Simulation summary

Calculations on the gas-phase reaction Hf(OMe)3(OEt) → HfH(OMe)3 + MeCHO with transition-state theory on ωB97M-V (remark: not checked against measurements; the saddle lies below the separated products) yield a log10 of the high-pressure-limit unimolecular rate constant k∞ in s⁻¹ at 200 °C of -9.0, a log10 of the high-pressure-limit unimolecular rate constant k∞ in s⁻¹ at 300 °C of -5.0 and a log10 of the high-pressure-limit unimolecular rate constant k∞ in s⁻¹ at 400 °C of -2.2.
Calculations on the gas-phase reaction Ca(OEt)2 → CaH(OEt) + MeCHO with transition-state theory on r2SCAN-D4//PBE0-D3(BJ) (remark: not checked against measurements; the saddle lies below the separated products) yield a log10 of the high-pressure-limit unimolecular rate constant k∞ in s⁻¹ at 200 °C of -6.6, a log10 of the high-pressure-limit unimolecular rate constant k∞ in s⁻¹ at 300 °C of -2.1 and a log10 of the high-pressure-limit unimolecular rate constant k∞ in s⁻¹ at 400 °C of 1.0.
With transition-state theory on CCSD(T)//PBE0-D3(BJ), we obtain for the gas-phase reaction HfCl3(NHtBu) → HfCl3(NH2) + Me2C=CH2 (remark: not checked against measurements) a log10 of the high-pressure-limit unimolecular rate constant k∞ in s⁻¹ at 200 °C of -16.4, a log10 of the high-pressure-limit unimolecular rate constant k∞ in s⁻¹ at 300 °C of -11.0 and a log10 of the high-pressure-limit unimolecular rate constant k∞ in s⁻¹ at 400 °C of -7.2.
Calculations on the gas-phase reaction InH2(NHtBu) → InH2(NH2) + Me2C=CH2 with transition-state theory on PBE0-D3(BJ) (remark: not checked against measurements) yield a log10 of the high-pressure-limit unimolecular rate constant k∞ in s⁻¹ at 200 °C of -16.1, a log10 of the high-pressure-limit unimolecular rate constant k∞ in s⁻¹ at 300 °C of -10.9 and a log10 of the high-pressure-limit unimolecular rate constant k∞ in s⁻¹ at 400 °C of -7.2.
With transition-state theory on ωB97M-V//PBE0-D3(BJ), we obtain for the gas-phase reaction Sb(NHtBu)3 → Sb(NH2)(NHtBu)2 + Me2C=CH2 (remark: not checked against measurements) a log10 of the high-pressure-limit unimolecular rate constant k∞ in s⁻¹ at 200 °C of -17.1, a log10 of the high-pressure-limit unimolecular rate constant k∞ in s⁻¹ at 300 °C of -11.8 and a log10 of the high-pressure-limit unimolecular rate constant k∞ in s⁻¹ at 400 °C of -8.1.
With transition-state theory on ωB97M-V//PBE0-D3(BJ), we obtain for the gas-phase reaction Zr(OMe)3(OiPr) → Zr(OH)(OMe)3 + propene (remark: not checked against measurements) a log10 of the high-pressure-limit unimolecular rate constant k∞ in s⁻¹ at 200 °C of -16.3, a log10 of the high-pressure-limit unimolecular rate constant k∞ in s⁻¹ at 300 °C of -11.1 and a log10 of the high-pressure-limit unimolecular rate constant k∞ in s⁻¹ at 400 °C of -7.3.
Calculations on the gas-phase reaction Ge2H6 → GeH(GeH3) + H2 with transition-state theory on PBE0-D3(BJ) (remark: not checked against measurements) yield a log10 of the high-pressure-limit unimolecular rate constant k∞ in s⁻¹ at 200 °C of -5.8, a log10 of the high-pressure-limit unimolecular rate constant k∞ in s⁻¹ at 300 °C of -2.3 and a log10 of the high-pressure-limit unimolecular rate constant k∞ in s⁻¹ at 400 °C of 0.2.
With transition-state theory on r2SCAN-D4//PBE0-D3(BJ), we obtain for the gas-phase reaction MoO2HCl → MoO2 + HCl (remark: not checked against measurements; the saddle lies below the separated products; the products need a change of spin) a log10 of the high-pressure-limit unimolecular rate constant k∞ in s⁻¹ at 200 °C of -17.6, a log10 of the high-pressure-limit unimolecular rate constant k∞ in s⁻¹ at 300 °C of -11.5 and a log10 of the high-pressure-limit unimolecular rate constant k∞ in s⁻¹ at 400 °C of -7.2.
Calculations on the gas-phase reaction Ti(NEtMe)4 → Ti(NHMe)(NEtMe)3 + C2H4 with transition-state theory on ωB97M(2)//PBE0-D3(BJ) (remark: not checked against measurements) yield a log10 of the high-pressure-limit unimolecular rate constant k∞ in s⁻¹ at 200 °C of -17.3, a log10 of the high-pressure-limit unimolecular rate constant k∞ in s⁻¹ at 300 °C of -11.9 and a log10 of the high-pressure-limit unimolecular rate constant k∞ in s⁻¹ at 400 °C of -8.2.
Calculations on the gas-phase reaction Li(NEtMe) → LiH + MeN=CHMe with transition-state theory on CCSD(T)//PBE0-D3(BJ) (remark: not checked against measurements; the saddle lies below the separated products) yield a log10 of the high-pressure-limit unimolecular rate constant k∞ in s⁻¹ at 200 °C of 2.4, a log10 of the high-pressure-limit unimolecular rate constant k∞ in s⁻¹ at 300 °C of 5.0 and a log10 of the high-pressure-limit unimolecular rate constant k∞ in s⁻¹ at 400 °C of 6.8.
Calculations on the gas-phase reaction GeCl3(OiPr) → GeCl3(OH) + propene with transition-state theory on CCSD(T)//PBE0-D3(BJ) (remark: not checked against measurements) yield a log10 of the high-pressure-limit unimolecular rate constant k∞ in s⁻¹ at 200 °C of -12.1, a log10 of the high-pressure-limit unimolecular rate constant k∞ in s⁻¹ at 300 °C of -7.5 and a log10 of the high-pressure-limit unimolecular rate constant k∞ in s⁻¹ at 400 °C of -4.3.
With transition-state theory on PBE0-D3(BJ), we obtain for the gas-phase reaction Si(OiPr)4 → SiH(OiPr)3 + Me2CO (remark: not checked against measurements) a log10 of the high-pressure-limit unimolecular rate constant k∞ in s⁻¹ at 200 °C of -18.6, a log10 of the high-pressure-limit unimolecular rate constant k∞ in s⁻¹ at 300 °C of -13.0 and a log10 of the high-pressure-limit unimolecular rate constant k∞ in s⁻¹ at 400 °C of -9.0.
Calculations on the gas-phase reaction Hf(NMe2)3(OEt) → Hf(NMe2)3(OH) + C2H4 with transition-state theory on ωB97M-V//PBE0-D3(BJ) (remark: not checked against measurements) yield a log10 of the high-pressure-limit unimolecular rate constant k∞ in s⁻¹ at 200 °C of -17.9, a log10 of the high-pressure-limit unimolecular rate constant k∞ in s⁻¹ at 300 °C of -12.4 and a log10 of the high-pressure-limit unimolecular rate constant k∞ in s⁻¹ at 400 °C of -8.6.
With transition-state theory on PBE0-D3(BJ), we obtain for the gas-phase reaction InMe2(OMe) → InHMe2 + HCHO (remark: not checked against measurements; the saddle lies below the separated products) a log10 of the high-pressure-limit unimolecular rate constant k∞ in s⁻¹ at 200 °C of -1.0, a log10 of the high-pressure-limit unimolecular rate constant k∞ in s⁻¹ at 300 °C of 1.5 and a log10 of the high-pressure-limit unimolecular rate constant k∞ in s⁻¹ at 400 °C of 3.2.
Calculations on the gas-phase reaction Sr(OEt)2 → Sr(OH)(OEt) + C2H4 with transition-state theory on CCSD(T)//PBE0-D3(BJ) (remark: not checked against measurements) yield a log10 of the high-pressure-limit unimolecular rate constant k∞ in s⁻¹ at 200 °C of -15.1, a log10 of the high-pressure-limit unimolecular rate constant k∞ in s⁻¹ at 300 °C of -10.2 and a log10 of the high-pressure-limit unimolecular rate constant k∞ in s⁻¹ at 400 °C of -6.7.
Calculations on the gas-phase reaction TeHF → Te + HF with transition-state theory on ωB97M-V//PBE0-D3(BJ) (remark: not checked against measurements; spin-contaminated; the products need a change of spin) yield a log10 of the high-pressure-limit unimolecular rate constant k∞ in s⁻¹ at 200 °C of -7.6, a log10 of the high-pressure-limit unimolecular rate constant k∞ in s⁻¹ at 300 °C of -3.9 and a log10 of the high-pressure-limit unimolecular rate constant k∞ in s⁻¹ at 400 °C of -1.4.
Calculations on the gas-phase reaction As(OEt)3 → AsH(OEt)2 + MeCHO with transition-state theory on r2SCAN-D4//PBE0-D3(BJ) (remark: not checked against measurements) yield a log10 of the high-pressure-limit unimolecular rate constant k∞ in s⁻¹ at 200 °C of -8.2, a log10 of the high-pressure-limit unimolecular rate constant k∞ in s⁻¹ at 300 °C of -4.5 and a log10 of the high-pressure-limit unimolecular rate constant k∞ in s⁻¹ at 400 °C of -1.9.
Calculations on the gas-phase reaction Ge(NEtMe)2 → Ge(NHMe)(NEtMe) + C2H4 with transition-state theory on ωB97M(2)//PBE0-D3(BJ) (remark: not checked against measurements) yield a log10 of the high-pressure-limit unimolecular rate constant k∞ in s⁻¹ at 200 °C of -18.2, a log10 of the high-pressure-limit unimolecular rate constant k∞ in s⁻¹ at 300 °C of -12.6 and a log10 of the high-pressure-limit unimolecular rate constant k∞ in s⁻¹ at 400 °C of -8.7.
Calculations on the gas-phase reaction AsH2(OEt) → AsH3 + MeCHO with transition-state theory on r2SCAN-D4//PBE0-D3(BJ) (remark: not checked against measurements) yield a log10 of the high-pressure-limit unimolecular rate constant k∞ in s⁻¹ at 200 °C of -16.6, a log10 of the high-pressure-limit unimolecular rate constant k∞ in s⁻¹ at 300 °C of -11.3 and a log10 of the high-pressure-limit unimolecular rate constant k∞ in s⁻¹ at 400 °C of -7.6.
With transition-state theory on ωB97M-V//PBE0-D3(BJ), we obtain for the gas-phase reaction TiCp2(OtBu)2 → TiCp2(OH)(OtBu) + Me2C=CH2 (remark: not checked against measurements) a log10 of the high-pressure-limit unimolecular rate constant k∞ in s⁻¹ at 200 °C of -12.3, a log10 of the high-pressure-limit unimolecular rate constant k∞ in s⁻¹ at 300 °C of -7.7 and a log10 of the high-pressure-limit unimolecular rate constant k∞ in s⁻¹ at 400 °C of -4.5.
With transition-state theory on ωB97M(2)//PBE0-D3(BJ), we obtain for the gas-phase reaction InCl2(OEt) → InHCl2 + MeCHO (remark: not checked against measurements) a log10 of the high-pressure-limit unimolecular rate constant k∞ in s⁻¹ at 200 °C of -0.5, a log10 of the high-pressure-limit unimolecular rate constant k∞ in s⁻¹ at 300 °C of 1.9 and a log10 of the high-pressure-limit unimolecular rate constant k∞ in s⁻¹ at 400 °C of 3.6.
With transition-state theory on ωB97M(2)//PBE0-D3(BJ), we obtain for the gas-phase reaction Sn(NHMe)4 → SnH(NHMe)3 + HN=CH2 (remark: not checked against measurements) a log10 of the high-pressure-limit unimolecular rate constant k∞ in s⁻¹ at 200 °C of -13.2, a log10 of the high-pressure-limit unimolecular rate constant k∞ in s⁻¹ at 300 °C of -8.6 and a log10 of the high-pressure-limit unimolecular rate constant k∞ in s⁻¹ at 400 °C of -5.3.
Calculations on the gas-phase reaction GaMe2(NHtBu) → GaMe2(NH2) + Me2C=CH2 with transition-state theory on ωB97M(2)//PBE0-D3(BJ) (remark: not checked against measurements) yield a log10 of the high-pressure-limit unimolecular rate constant k∞ in s⁻¹ at 200 °C of -19.5, a log10 of the high-pressure-limit unimolecular rate constant k∞ in s⁻¹ at 300 °C of -13.7 and a log10 of the high-pressure-limit unimolecular rate constant k∞ in s⁻¹ at 400 °C of -9.7.
With transition-state theory on ωB97M-V//PBE0-D3(BJ), we obtain for the gas-phase reaction Se(NiPr2)2 → Se(NHiPr)(NiPr2) + propene (remark: not checked against measurements) a log10 of the high-pressure-limit unimolecular rate constant k∞ in s⁻¹ at 200 °C of -17.1, a log10 of the high-pressure-limit unimolecular rate constant k∞ in s⁻¹ at 300 °C of -11.8 and a log10 of the high-pressure-limit unimolecular rate constant k∞ in s⁻¹ at 400 °C of -8.1.